First-principles data

compound  space group  case  method  effective mass of electrons [mₑ]
Ga3Al2N5  R3m  +1.5% biaxial strain in the (0001) plane, other dimensions held  r2SCAN+rVV10  0.22